Computed values

Calculations on an ordered monolayer of the phosphonic acid C8H19O3P (R-PO(OH)2 → RPO3* + H2, R = octyl) on Cu(111) (clean surface) (5.21 molecules per nm², 2 per cell) with rev-vdW-DF2 (remark: this kind of calculation missed its lab check; such changes were mostly too negative; includes a rearrangement of the surface) yield a ΔWF upon coating of -0.56 eV.